DFT results

At the DFT-LDA level, a neutral Li vacancy (4-fold site) in alpha-LiH2N in I-4 (32-atom cell) shows a net spin moment of the cell of 0.998 μB and a largest spin moment on one atom of 0.071 μB.
According to DFT (PBE), the indium gallium aluminum phosphide In₂Ga₂AlP₅ in R3m has a transverse speed of sound in a polycrystal of 3.169 km/s and an elastic Debye temperature of 368.6 K.
At the DFT (PBEsol) level, a (0001)-oriented surface of Li₂MgPb intermetallic in P6₃/mmc (4.3 Å thick) shows a theoretical band gap of 0.2 eV.
At the MACE-MPA-0 (machine-learned potential) level, the (001) surface of AuSn2 in I4/mmm (12.9 Å film) shows a surface energy of 0.3 J/m².
According to DFT-LDA, a (010)-oriented surface of ordered W₀.₅Mo₀.₅ in Cmmm (6.7 Å thick) (remark: doubtful: it includes the strain energy of another functional's geometry) has a surface energy of 3.7 J/m².
At the DFT (PBEsol) level, a (11-20)-oriented surface of ordered Ga₀.₅Al₀.₅P in R3m (3.9 Å thick) shows an electron affinity of 3.8 eV.
At the DFT (PBE) level, InTi₂N MAX phase shows a density of states within about 0.4 eV of the Fermi level of 0.553 states/eV per atom.
According to DFT (PBEsol), the (100) surface of Ag3Al4 in C2/m (5.7 Å film) has a surface energy of 1.1 J/m².
At the PBE+D3(BJ) level, a 2D sheet of 3R-tungsten disulfide in R3m (4-layer-thick film) (remark: doubtful) shows an electron affinity of 3.9 eV.
At the r2SCAN meta-GGA level, a neutral Si vacancy (site 5 of 5) in W4GeSi7 in Amm2 (24-atom cell, from the pure elements) shows a defect formation energy of 2.7 eV.
At the DFT (PBEsol) level, a (11-20)-oriented surface of AuAg intermetallic in R-3m (4.3 Å thick) shows a surface energy of 1.2 J/m².
At the DFT (PBE) level, neutral Cu in an interstitial position (Cuᵢ) in rock-salt calcium telluride (supercell of 32 atoms, under tellurium-rich conditions) shows a defect formation energy of 1.6 eV.
According to DFT (PBE), a neutral Si vacancy (next to 6 Pd and 3 Pt) in PtPdSi in P31m (27-atom cell) has a density of states within about 0.4 eV of the Fermi level of 0.360 states/eV per atom.
According to HSE06 hybrid DFT, a (010)-oriented surface of SnGeSb₂Te₅ in Cm (12.2 Å thick) has an electron affinity of 3.9 eV.
According to r2SCAN+D3(BJ), neutral S on the Se site (S_Se) in TiMoS₂Se₂ in P-6m2 (periodic cell with 24 atoms) has a mean outward shift of the defect site's first shell of neighbours of -0.026 Å and a largest shift of a host atom of 0.030 Å.
According to RPBE, a (010)-oriented surface of cobalt gold selenide CoAuSe₄ in P2₁/c (12.0 Å thick) has a theoretical band gap of 0.0 eV.
At the EAM (force field) level, NiAgCu4 in Cm (remark: doubtful: it relaxed to a cell whose proportions differ from the given one's by over 8%) shows a volume of 13 Å³ per atom.
According to r2SCAN+SOC, a Br-on-Te substitution (Br_Te) (site 1 of 2) in a sheet of MoSeTe (doped with 25% bromine) (remark: doubtful) has a work function of 4.9 eV.
According to SevenNet-l3i5 (machine-learned potential), the lutetium gallium oxide Lu₃GaO₆ in R-3 has a bulk modulus of 161 GPa.
According to DFT (PBE), a (11-20)-oriented surface of GaAlAsSb in P3m1 (4.2 Å thick) has an ionization potential of 5.4 eV.
According to DFT (PBEsol), a (010)-oriented surface of ordered Cd₀.₅Zn₀.₅O in Pmn2₁ (6.1 Å thick) has an electron affinity of 5.7 eV.
According to DFT (PBEsol), a (001)-oriented surface of MnFe₂Co₂ intermetallic in Immm (6.1 Å thick) (remark: doubtful) has a mean distance to the nearest neighbour of 2.378 Å, a distance between the film's outermost nuclei of 4.735 Å and a shortest distance between two atoms of 2.368 Å.
According to PBE+D3, a neutral Cd vacancy defect (Vac_Cd) in cadmium thiogallate (CdGa₂S₄) (35-atom host supercell, chemical potentials taken from the elemental phases) (remark: doubtful: it includes the strain energy of another functional's geometry) has a defect formation energy of 4.2 eV.
At the HSE06@PBE level, Mg₃SSeTe in P3m1 shows a theoretical widest gap near the Fermi level of 2.222 eV and a theoretical gap between filled and empty levels of 2.222 eV.
According to DFT (PBE), a (0001)-oriented surface of NbCo₃ intermetallic in P6₃/mmc (6.2 Å thick) has a density of states within about 0.2 eV of the Fermi level of 1.892 states/eV per atom.
At the PET-OMat-S (machine-learned potential) level, ordered W₀.₂₅Mo₀.₇₅ in Cmme (remark: without LO-TO splitting) shows a top optical phonon of 249 cm⁻¹.
Measurements on LaCuOS (P4/nmm) find a band gap of 3.14 eV (tetragonal, direct). According to RPBE, LaCuOS (lanthanum copper oxysulfide) in P4/nmm has a theoretical band gap of 1.7 eV.
According to DFT (PBEsol), In₂GaPAs₂ in Cm (remark: doubtful: the gap is so narrow that the bands may be crossed or inverted) has a theoretical band gap of 0.1 eV.
At the revPBE level, a (11-20)-oriented surface of CdSiP₂ (cadmium silicon phosphide) in R3m (5.9 Å thick) shows a work function of 5.1 eV.
At the DFT (PBE) level, the ruthenium aluminum germanide Ru₄AlGe₃ in Im-3m shows a density of 9.777 g/cm³, a mean distance to the nearest neighbour of 2.616 Å, a lattice constant a of 6.041 Å, a mean distance from Ge to its 8 nearest neighbours of 2.616 Å and a mean distance from Al to its 8 nearest neighbours of 2.616 Å.
According to DFT (PBE), neutral C on the Si site (C_Si) in TiSi₂C₃ in I-4m2 (periodic cell with 54 atoms) has a mean outward shift of the defect site's first shell of neighbours of -0.236 Å and a largest shift of a host atom of 0.279 Å.
At the DFT (PBE) level, a (11-20)-oriented surface of ordered Ga₀.₅Al₀.₅N in R3m (7.9 Å thick) shows a mean distance to the nearest neighbour of 1.870 Å, a distance between the film's outermost nuclei of 6.477 Å and a shortest distance between two atoms of 1.801 Å.